- the reaction Al(CH3CH(CH2)CH3)3F* → Al(CH3CH(CH2)CH3)3* + F* on Al-terminated RuAl(100): harmonic transition-state theory on optB88-vdW//rev-vdW-DF2 (remark: the same calculation in rev-vdW-DF2 missed its lab check on barriers; only an estimate, as no saddle converged) log₁₀ of the forward rate constant k_f (s⁻¹) at 200 °C -5.8, log₁₀ of the forward rate constant k_f (s⁻¹) at 300 °C -2.3, log₁₀ of the forward rate constant k_f (s⁻¹) at 400 °C 0.2, log10 of the reverse rate constant in s⁻¹ at 300 °C, per site at unit coverages 3.7
- the reaction BHN(C(CH3)(NCH3))(CH3)* → BN(C(CH3)(NCH3))(CH3)* + H* on Ni(111): harmonic transition-state theory on optB88-vdW//rev-vdW-DF2 (remark: the same calculation in rev-vdW-DF2 missed its lab check on barriers) log₁₀ of the forward rate constant k_f (s⁻¹) at 200 °C 13.0, log₁₀ of the forward rate constant k_f (s⁻¹) at 300 °C 13.1, log₁₀ of the forward rate constant k_f (s⁻¹) at 400 °C 13.1, log10 of the reverse rate constant in s⁻¹ at 300 °C, per site at unit coverages 9.0